crystal	space group	system	functional	remark	result
AlTa₃C₂ MAX phase	-	neutral vacant Al site (VAl)	r2SCAN meta-GGA	-	change in total cell magnetization due to one vacancy 0.00 μ_B
AgCd15O8Te8	C2	-	r2SCAN meta-GGA	-	E_form -0.73 eV per atom
(015)-oriented CuSi surface	No. 71	-	r2SCAN meta-GGA	perhaps lowered by a distortion	surface energy per unit area 0.99 J m⁻²
(112̄)-oriented AsSe₂ surface	No. 12	-	r2SCAN+rVV10	-	surface energy per unit area 0.33 J m⁻²